(110) surface of molybdenum with a 2×1 superstructure of oxygen in threefold hollows at half-monolayer coverage, surface Mo atom (bonded to 2 O and 10 Mo, and to O of the adsorbate; 1.1 Å below the adsorbate-free surface's top heavy atom) beside intact adsorbed acetone, coverage 0.89 per nm² by RPBE ΔSCF on r²SCAN+rVV10 geometries → molybdenum 3d5/2 electron binding energy below the Fermi level after calibration against a single experimental peak 228.35 eV, Mo 3d5/2 chemical shift referenced to the substrate's own Mo 3d5/2 line 0.45 eV